First-principles data

| Crystal | Space group | Case | Theory | Remark | Result |
|---|---|---|---|---|---|
| La2Co2AlSi | P4mm | - | PBEsol+DMFT | - | maximum dynamically screened moment of a d shell in the paramagnetic state 0.173 μB; largest equal-time local magnetic moment of any d shell 1.411 μB; quasi-particle mass in units of the bare band mass 1.193 |
| Zn4NiAu | P4/mmm | on the lattice of Pt4NiAu | PBEsol+DMFT | - | maximum dynamically screened moment of a d shell in the paramagnetic state 0.062 μB; largest equal-time local magnetic moment of any d shell 0.894 μB; quasi-particle mass in units of the bare band mass 1.138 |
| HfNbSe4 | P2/m | - | PBEsol+DMFT | - | maximum dynamically screened moment of a d shell in the paramagnetic state 0.237 μB; largest equal-time local magnetic moment of any d shell 1.707 μB; quasi-particle mass in units of the bare band mass 1.133 |
| MoOBr2Cl2 | P1 | - | PBEsol+DMFT | - | maximum dynamically screened moment of a d shell in the paramagnetic state 0.000 μB; largest equal-time local magnetic moment of any d shell 1.670 μB |
| SnHfV2S8 | P2/m | on the lattice of SnHfNb2S8 | PBEsol+DMFT | - | maximum dynamically screened moment of a d shell in the paramagnetic state 1.249 μB; largest equal-time local magnetic moment of any d shell 2.014 μB; quasi-particle mass in units of the bare band mass 1.948 |
| MgZrTiO5 | Cmc21 | at 8 GPa | PBEsol+DMFT | - | maximum dynamically screened moment of a d shell in the paramagnetic state 0.035 μB; largest equal-time local magnetic moment of any d shell 1.171 μB |
| TiGa2Al | I-4m2 | on the lattice of ZrGa2Al | PBEsol+DMFT | - | maximum dynamically screened moment of a d shell in the paramagnetic state 0.119 μB; largest equal-time local magnetic moment of any d shell 1.659 μB; quasi-particle mass in units of the bare band mass 1.145 |
| Ru2Rh3Al5 | P4/mmm | - | PBEsol+DMFT | - | maximum dynamically screened moment of a d shell in the paramagnetic state 0.076 μB; largest equal-time local magnetic moment of any d shell 1.359 μB; quasi-particle mass in units of the bare band mass 1.117 |
| Zr2TiVN4 | P3m1 | - | PBEsol+DMFT | - | maximum dynamically screened moment of a d shell in the paramagnetic state 0.364 μB; largest equal-time local magnetic moment of any d shell 1.759 μB; quasi-particle mass in units of the bare band mass 1.222 |
| VIrMn | P6_3/mmc | - | PBEsol+DMFT | - | maximum dynamically screened moment of a d shell in the paramagnetic state 0.574 μB; largest equal-time local magnetic moment of any d shell 2.088 μB; quasi-particle mass in units of the bare band mass 1.445 |
| L12 Fe3Ga | Pm-3m | - | PBEsol+DMFT | - | maximum dynamically screened moment of a d shell in the paramagnetic state 1.786 μB; largest equal-time local magnetic moment of any d shell 2.326 μB |
| FeIr7 | Fm-3m | - | PBEsol+DMFT | not the ground state | maximum dynamically screened moment of a d shell in the paramagnetic state 1.626 μB; largest equal-time local magnetic moment of any d shell 2.348 μB; quasi-particle mass in units of the bare band mass 1.575 |
| Zr3PdAl3Ge2 | P-62m | - | PBEsol+DMFT | - | maximum dynamically screened moment of a d shell in the paramagnetic state 0.000 μB; largest equal-time local magnetic moment of any d shell 0.730 μB; quasi-particle mass in units of the bare band mass 1.001 |
| FePd | I41/amd | +0.5% biaxial strain in the (001) plane | PBEsol+DMFT | - | maximum dynamically screened moment of a d shell in the paramagnetic state 2.773 μB; largest equal-time local magnetic moment of any d shell 2.911 μB |
| VRuCuAu | Pmmm | - | PBEsol+DMFT | - | maximum dynamically screened moment of a d shell in the paramagnetic state 0.816 μB; largest equal-time local magnetic moment of any d shell 2.035 μB; quasi-particle mass in units of the bare band mass 1.663 |
| Mn3PdC | Pm-3m | - | PBEsol+DMFT | not the ground state | maximum dynamically screened moment of a d shell in the paramagnetic state 3.404 μB; largest equal-time local magnetic moment of any d shell 3.591 μB |
| LaNi2SbC | Cmcm | - | PBEsol+DMFT | - | maximum dynamically screened moment of a d shell in the paramagnetic state 0.048 μB; largest equal-time local magnetic moment of any d shell 1.037 μB; quasi-particle mass in units of the bare band mass 1.178 |
| CaTiZnGa | F-43m | - | PBEsol+DMFT | - | maximum dynamically screened moment of a d shell in the paramagnetic state 1.039 μB; largest equal-time local magnetic moment of any d shell 1.952 μB; quasi-particle mass in units of the bare band mass 1.886 |
| Nb3CrC4 | Pm-3m | +1% biaxial strain in the (001) plane | PBEsol+DMFT | - | maximum dynamically screened moment of a d shell in the paramagnetic state 1.794 μB; largest equal-time local magnetic moment of any d shell 2.520 μB |
| TiVN | P4/nmm | - | PBEsol+DMFT | - | maximum dynamically screened moment of a d shell in the paramagnetic state 0.144 μB; largest equal-time local magnetic moment of any d shell 1.851 μB; quasi-particle mass in units of the bare band mass 1.261 |
| Zr4FePd | P4/mmm | - | PBEsol+DMFT | - | maximum dynamically screened moment of a d shell in the paramagnetic state 0.768 μB; largest equal-time local magnetic moment of any d shell 1.852 μB; quasi-particle mass in units of the bare band mass 1.342 |
| YMo5 | P4/mmm | - | PBEsol+DMFT | - | maximum dynamically screened moment of a d shell in the paramagnetic state 0.125 μB; largest equal-time local magnetic moment of any d shell 1.792 μB; quasi-particle mass in units of the bare band mass 1.108 |
| Ti3Mo3Ge2Si | P-62m | - | PBEsol+DMFT | - | maximum dynamically screened moment of a d shell in the paramagnetic state 0.153 μB; largest equal-time local magnetic moment of any d shell 1.754 μB; quasi-particle mass in units of the bare band mass 1.149 |
| PdNi2Al | P4/mmm | -1.5% uniaxial strain along [001], other dimensions held | PBEsol+DMFT | - | maximum dynamically screened moment of a d shell in the paramagnetic state 0.219 μB; largest equal-time local magnetic moment of any d shell 1.004 μB; quasi-particle mass in units of the bare band mass 1.818 |
| Ti2NbZn3 | P4/mmm | - | PBEsol+DMFT | - | maximum dynamically screened moment of a d shell in the paramagnetic state 0.480 μB; largest equal-time local magnetic moment of any d shell 1.766 μB; quasi-particle mass in units of the bare band mass 1.431 |
| hexagonal Mn3Ge | P6_3/mmc | - | PBEsol+DMFT | - | maximum dynamically screened moment of a d shell in the paramagnetic state 3.088 μB; largest equal-time local magnetic moment of any d shell 3.371 μB |
| NbS2 | P4_2/mnm | at 2.5 GPa | PBEsol+DMFT | - | maximum dynamically screened moment of a d shell in the paramagnetic state 0.139 μB; largest equal-time local magnetic moment of any d shell 1.674 μB; quasi-particle mass in units of the bare band mass 1.121 |
| LaRu2SiAs | I4mm | - | PBEsol+DMFT | - | maximum dynamically screened moment of a d shell in the paramagnetic state 0.041 μB; largest equal-time local magnetic moment of any d shell 1.449 μB; quasi-particle mass in units of the bare band mass 1.079 |
| Co6N | P-31m | - | PBEsol+DMFT | - | maximum dynamically screened moment of a d shell in the paramagnetic state 0.794 μB; largest equal-time local magnetic moment of any d shell 1.640 μB; quasi-particle mass in units of the bare band mass 2.375 |
| MnPd2Pb | Fm-3m | +2.4% biaxial strain in the (001) plane, other dimensions held | PBEsol+DMFT | - | maximum dynamically screened moment of a d shell in the paramagnetic state 4.087 μB; largest equal-time local magnetic moment of any d shell 4.152 μB |
| FeIr5 | Cmmm | -1.2% uniaxial strain along [100] | PBEsol+DMFT | - | maximum dynamically screened moment of a d shell in the paramagnetic state 1.228 μB; largest equal-time local magnetic moment of any d shell 2.198 μB; quasi-particle mass in units of the bare band mass 1.556 |
| Ni5Ag | P4/mmm | - | PBEsol+DMFT | - | maximum dynamically screened moment of a d shell in the paramagnetic state 0.378 μB; largest equal-time local magnetic moment of any d shell 1.041 μB; quasi-particle mass in units of the bare band mass 2.459 |